First-principles data

Formula  Case  Theory  Remark  Ge 3d5/2 core-level binding energy (CLBE, from the surface's pre-adsorption vacuum level, aligned to one measured peak) [eV]  Ge 3d5/2 chemical shift referenced to the substrate's own Ge 3d5/2 line [eV]
p(2×2) asymmetric-dimer reconstruction of clean Ge(100)  surface Ge atom (bonded to 3 Ge, and to Ga of the adsorbate; 0.2 Å below the adsorbate-free surface's top heavy atom; one of 2 alike) beside reacted GaEt3 (split into C4H10Ga (on Ge) and C2H5 (on Ge)), θ = 0.78 nm⁻²  PBEsol ΔSCF on r2SCAN+rVV10 geometries  its lab check passed, but had no case like this; a 3p hole stands in for the 3d one; other products may be lower  33.30  -0.52